amorphous In-Ga-O with In:Ga = 3:1, In atom (bonded to 6 O at 2.12 to 2.31 Å), undefected host, quenched structure no. 1
functional: DFT-r2SCAN
remark: such values missed their lab check, which had only other elements; a learned potential made the glass
¹¹⁵In nuclear quadrupole coupling constant (C_Q): -99 MHz
asymmetry η<sub>Q</sub> of the quadrupole coupling tensor: 0.37

amorphous In-Ga-Zn oxide (In:Ga:Zn = 4:2:3), In atom (bonded to 5 O; 3.85 Å from the defect) at interstitial H (charge -1; as H on metal; nearest metals In at 1.9 Å, In at 2.1 Å, In at 3.0 Å, Zn at 3.3 Å and Ga at 3.6 Å)
functional: DFT-r2SCAN
remark: such values missed their lab check, which had only other elements; a learned potential made the glass; usually not the lowest form at this charge; the sign means little, as η is near 1
¹¹⁵In nuclear quadrupole coupling constant (C_Q): 83 MHz
asymmetry η<sub>Q</sub> of the quadrupole coupling tensor: 0.95

amorphous In2O3, In atom (neighbours O at 2.12, 2.17, 2.19 and 2.22 Å; H at 1.83 Å; nearest metal In at 3.13 Å; 1.83 Å from the defect) at an O vacancy holding one H (charge +1; as H on metal; the missing O was bonded to 3 In; nearest metals In at 2.1 Å, In at 2.3 Å, In at 3.1 Å, In at 3.7 Å and In at 3.9 Å)
functional: DFT-r2SCAN
remark: such values missed their lab check, which had only other elements; a learned potential made the glass; includes a lasting rearrangement of the glass
¹¹⁵In nuclear quadrupole coupling constant (C_Q): 150 MHz
asymmetry η<sub>Q</sub> of the quadrupole coupling tensor: 0.58

a-InGaZnO<sub>4</sub> cooled at a rate of 270 × 10¹² K/s, In atom (bonded to 6 O at 2.05 to 2.25 Å), undefected host, quenched structure no. 8
functional: r2SCAN with semicore states
remark: such values missed their lab check, which had only other elements; a learned potential made the glass
¹¹⁵In nuclear quadrupole coupling constant (C_Q): 239 MHz

amorphous In-Ga-Zn oxide (In:Ga:Zn = 3:1:2), In atom (neighbours O at 2.02, 2.09, 2.14 and 2.21 Å; H at 1.81 Å; nearest metal Zn at 3.01 Å; 1.81 Å from the defect) at an O vacancy holding two H (charge +2; as one H on metal and a hydroxyl; the missing O was bonded to 4 In; nearest metals In at 2.0 Å, In at 2.2 Å, In at 2.3 Å, In at 2.5 Å and Ga at 3.5 Å)
functional: LAK on r2SCAN geometries
remark: such values missed their lab check, which had only other elements; a learned potential made the glass; includes a lasting rearrangement of the glass; the sign means little, as η is near 1
¹¹⁵In nuclear quadrupole coupling constant (C_Q): -185 MHz
asymmetry η<sub>Q</sub> of the quadrupole coupling tensor: 0.98

amorphous In-Ga oxide (In:Ga = 1:1), In atom (bonded to 6 O at 2.13 to 2.25 Å), defect-free, quenched sample 3
functional: DFT-r2SCAN
remark: such values missed their lab check, which had only other elements; a learned potential made the glass
¹¹⁵In nuclear quadrupole coupling constant (C_Q): -98 MHz
asymmetry η<sub>Q</sub> of the quadrupole coupling tensor: 0.13

a-InGaZnO (In:Ga:Zn = 10:1:1), In atom (bonded to 5 O at 2.09 to 2.26 Å), undefected host, quenched structure no. 2
functional: HSE06 on r2SCAN geometries
remark: such values missed their lab check, which had only other elements; a learned potential made the glass
¹¹⁵In nuclear quadrupole coupling constant (C_Q): 352 MHz

a-InGaZnO (In:Ga:Zn = 2:2:1), In atom (bonded to 5 O at 2.11 to 2.18 Å), undefected host, quenched structure no. 2
functional: LAK on r2SCAN geometries
remark: such values missed their lab check, which had only other elements; a learned potential made the glass
¹¹⁵In nuclear quadrupole coupling constant (C_Q): 130 MHz

amorphous In-Ga-Zn oxide (In:Ga:Zn = 5:1:3), In atom (bonded to 5 O at 2.07 to 2.21 Å), defect-free, quenched sample 4
functional: DFT-r2SCAN
remark: such values missed their lab check, which had only other elements; a learned potential made the glass
¹¹⁵In nuclear quadrupole coupling constant (C_Q): 163 MHz
asymmetry η<sub>Q</sub> of the quadrupole coupling tensor: 0.51

amorphous In-Zn-O with In:Zn = 2:1, In atom (bonded to 5 O; to 6 O without the defect; 3.79 Å from the defect) at interstitial H (charge -1; as a hydroxyl; nearest metals Zn at 2.5 Å, Zn at 2.6 Å, In at 2.6 Å, In at 2.6 Å and In at 2.8 Å)
functional: HSE06 on r2SCAN geometries
remark: such values missed their lab check, which had only other elements; a learned potential made the glass; it may ionize in a larger cell; metals trap two of the electrons, and in HSE06 such forms are almost never as stable as charge +1; includes a lasting rearrangement of the glass
¹¹⁵In nuclear quadrupole coupling constant (C_Q): 236 MHz

a-InGaZnO (In:Ga:Zn = 1:2:1), In atom (bonded to 6 O; 3.04 Å from the defect) at interstitial H (charge -1; as a hydroxyl; nearest metals In at 2.5 Å, In at 2.6 Å, In at 2.6 Å, Ga at 2.9 Å and In at 3.0 Å)
functional: DFT-r2SCAN
remark: such values missed their lab check, which had only other elements; a learned potential made the glass; it may ionize in a larger cell; metals trap two of the electrons, and in HSE06 such forms are almost never as stable as charge +1; includes a lasting rearrangement of the glass
¹¹⁵In nuclear quadrupole coupling constant (C_Q): 98 MHz
asymmetry η<sub>Q</sub> of the quadrupole coupling tensor: 0.60

a-InGaZnO (In:Ga:Zn = 3:1:1), In atom (bonded to 6 O at 2.09 to 2.31 Å), undefected host, quenched structure no. 3
functional: DFT-r2SCAN
remark: such values missed their lab check, which had only other elements; a learned potential made the glass
¹¹⁵In nuclear quadrupole coupling constant (C_Q): 83 MHz
asymmetry η<sub>Q</sub> of the quadrupole coupling tensor: 0.82